First-principles data

Li2BeGe (space group F-43m, #216), temperature: 300 by r²SCAN+rVV10 → lattice thermal conductivity in its best direction at 300 K by the Boltzmann equation in r2SCAN 7.45 W/(m K), mean lattice thermal conductivity with one isotope of each element at 300 K by the Boltzmann equation in r2SCAN 7.77 W/(m K), share of the heat-carrying phonons' scattering that is by four-phonon collisions at 300 K by the Boltzmann equation in r2SCAN 6.1 %, free path beyond which half of the heat is carried at 300 K by the Boltzmann equation in r2SCAN 34.0 nm, lattice thermal conductivity along a at 300 K by the Boltzmann equation in r2SCAN 7.45 W/(m K), lattice thermal conductivity along b at 300 K by the Boltzmann equation in r2SCAN 7.45 W/(m K)